Calculated properties

crystal; space group; system; method; result
Pd8Li; I4/mmm; -; AM05; density of states within about 0.2 eV of the Fermi energy 1.349 states/eV per atom
CuPt4Ni4; I4/mmm, tetragonal; (110) plane strained biaxially by +1.5%; DFT-PBEsol; "density of states within about 0.2 eV of the Fermi energy 1.662 states/eV per atom; DOS spin polarization near E_F -53.24 %; max. atomic spin moment m_s 0.632 Bohr magnetons; E_strained − E_unstrained 4.005 meV atom⁻¹; avg. in-plane stress (+ = tension) 3.176 GPa"
Hf3IrCoSi4; Cm, monoclinic; -; optB86b-vdW; density of states within about 0.2 eV of the Fermi energy 0.531 states/eV per atom
Zn2Ti5; C2/m, monoclinic; -; DFT-r2SCAN; density of states within about 0.2 eV of the Fermi energy 1.146 states/eV per atom